Computed values

Si(110) covered by Ir2Si, with B segregated at the interface / DFT-r2SCAN / areal energy density of the interface -0.26 J m-2
Pm-3m RuAl(110) on P3221 SiO2(01-11) / r2SCAN+rVV10 / shortest interfacial contact distance 1.86 angstrom
SrCaSn(101) [Pnma] on Ta3I7(110) [Cmce] / r2SCAN+rVV10 / ideal work of separation (W_sep) 0.75 J m-2 / shortest interfacial contact distance 2.77 angstrom / interface dipole Δ -1.51 eV
La2O2S(01-11) [P-3m1] deposited on Nd2O2Te(102) [I4/mmm] / r2SCAN+rVV10 with HSE06 band edges (remark: 4f levels left out) / valence-band offset (La2O2S minus Nd2O2Te) -2.16 eV / conduction-band offset (La2O2S minus Nd2O2Te) -0.25 eV
interface between Mo(110) and Sr-ended orthorhombic perovskite-structured SrZrO3(010) / r2SCAN+rVV10 (remark: this method failed a lab check: a work of adhesion's change between two substrates) / separation work 1.19 J m-2 / adhesion work (no more than twice the surface energy of the metal) 1.19 J m-2 / equilibrium contact angle 130 degrees
I-42d AgInS2(110) on P-4m2 AlInP2(100) [zincblende (110)] / DFT-HSE06 (remark: not checked against measurements) / valence-band offset (AgInS2 minus AlInP2) -0.46 eV / conduction-band offset (AgInS2 minus AlInP2) -1.19 eV
Sb2Te(0001) [P-3m1] on CaF2(111) [Fm-3m] / r2SCAN+rVV10 / shortest interfacial contact distance 3.24 angstrom / interface dipole Δ 0.04 eV
Cd(0001) [P6_3/mmc] on LuMg(111) [Pm-3m] / r2SCAN+rVV10 / ideal work of separation (W_sep) 2.08 J m-2 / shortest interfacial contact distance 2.92 angstrom / Φ(Cd) − Φ(LuMg) 0.96 eV
MoxW1−xS2 (x = 0.25)/MoSeTe bilayer / r2SCAN+rVV10 with HSE06 band edges (remark: this method failed a lab check: barrier for holes) / valence-band offset (MoSeTe minus Mo0.25W0.75S2) 0.923 eV
I41/amd TbAsO4(100) on R-3m KPrS2(0001) / r2SCAN+rVV10 with HSE06 band edges (remark: 4f levels left out) / valence-band offset (TbAsO4 minus KPrS2) -5.33 eV / conduction-band offset (TbAsO4 minus KPrS2) -2.40 eV
interface between Zr(0001) and scheelite-structured CaWO4(001) / r2SCAN+rVV10 (remark: this method failed its lab check) / separation work 1.74 J m-2 / adhesion work (no more than twice the surface energy of the metal) 1.74 J m-2 / equilibrium contact angle 96 degrees
Si(111) covered by TiFe / r2SCAN with HSE06 band edges (remark: this method failed its lab check) / electron injection barrier 0.41 eV / hole injection barrier 0.71 eV